Calculated properties

Q: What does BLYP give for 2H-Au (remark: doubtful)?
A: The mean Fermi velocity is 13.49 10⁵ m/s.

Q: What does GGA-PBEsol give for L12 Ag3Mg (remark: doubtful)?
A: The mean Fermi velocity is 11.99 10⁵ m/s.

Q: What does WC give for trigonal La1 Sr1 [P-3m1] (on the lattice of CaLa) (remark: doubtful)?
A: The mean Fermi velocity is 2.048 10⁵ m/s.

Task: estimate the TM result for rhombohedral Ba2 Ga1 Pt1 [R3m] (remark: doubtful).
Answer: mean Fermi velocity 2.386 10⁵ m/s

Task: estimate the PBEsol+D3(BJ) result for orthorhombic ordered Ga0.25Al0.75 [Cmmm] (remark: doubtful).
Answer: mean Fermi velocity 11.85 10⁵ m/s

Task: estimate the GGA-PBEsol result for cubic Mo2 Nb1 Ru1 [F-43m] (remark: doubtful).
Answer: mean Fermi velocity 3.312 10⁵ m/s

Q: What does revTPSS give for trigonal Al3 Ru1 [P-3m1] (remark: doubtful)?
A: The mean Fermi velocity is 5.623 10⁵ m/s.

Q: What does r²SCAN give for Au3Al [R-3m] (remark: doubtful)?
A: The mean Fermi velocity is 7.286 10⁵ m/s.

Task: estimate the WC result for CuAg [P4/nmm] (remark: doubtful).
Answer: mean Fermi velocity 10.69 10⁵ m/s

Task: estimate the r2SCAN+rVV10+SOC result for Cu3Cd [Pm-3m] (remark: doubtful).
Answer: mean Fermi velocity 11.47 10⁵ m/s

Task: estimate the LDA result for trigonal In1 Sb1 Sn1 [P3m1] (-1.5% uniaxial strain along [0001]) (remark: doubtful).
Answer: mean Fermi velocity 8.486 10⁵ m/s

Q: What does WC give for monoclinic ordered Ti0.5Zr0.5 [P21/m] (on the lattice of TiTa) (remark: doubtful)?
A: The mean Fermi velocity is 2.509 10⁵ m/s.

Task: estimate the LDA result for trigonal As1 Au1 Pb1 [P3m1] (remark: doubtful).
Answer: mean Fermi velocity 9.385 10⁵ m/s

Q: What does HSE give for orthorhombic ordered Ba0.5Sr0.25Ca0.25 [Cmmm] (remark: doubtful)?
A: The mean Fermi velocity is 2.433 10⁵ m/s.

Q: What does optB88-vdW give for tetragonal S1 Zr1 [P4/nmm] (remark: doubtful)?
A: The mean Fermi velocity is 4.642 10⁵ m/s.

Task: estimate the HSE result for NiAs-type ScTe [P63/mmc] (+2% uniaxial strain along [1-100]) (remark: doubtful).
Answer: mean Fermi velocity 4.561 10⁵ m/s

Task: estimate the GGA-PBEsol result for rhombohedral Ga1 Rh1 Sr2 [R3m] (remark: doubtful).
Answer: mean Fermi velocity 3.804 10⁵ m/s

Q: What does GGA-PBEsol give for InSi [Cmcm] (remark: doubtful)?
A: The mean Fermi velocity is 10.43 10⁵ m/s.

Q: What does MGGAC give for L12 Ni3Pd (remark: doubtful)?
A: The mean Fermi velocity is 2.584 10⁵ m/s.

Task: estimate the LDA result for hexagonal Ag2 Pt1 Zn1 [P-6m2] (on the lattice of PtAuAg2) (remark: doubtful).
Answer: mean Fermi velocity 8.524 10⁵ m/s

Q: What does r²SCAN give for cubic Cr1 Fe1 Nb2 [Fm-3m] (remark: doubtful)?
A: The mean Fermi velocity is 3.217 10⁵ m/s.

Task: estimate the AM05 result for tetragonal Cu1 Pd1 Si2 [P4/mmm] (remark: doubtful).
Answer: mean Fermi velocity 8.015 10⁵ m/s

Q: What does vdW-DF-C09 give for cubic Cr1 Cu1 Nb2 [Fm-3m] (remark: doubtful)?
A: The mean Fermi velocity is 3.508 10⁵ m/s.

Task: estimate the LDA result for orthorhombic Ag1 Al3 [Pmmm] (remark: doubtful).
Answer: mean Fermi velocity 11.39 10⁵ m/s